First-principles data

At the r²SCAN+rVV10 level, benzene adsorbed on bare monoclinic WO3(001) (coverage 0.92 per nm², intact) shows a shortest non-bonded adsorbate C to surface W distance of 3.26 Å.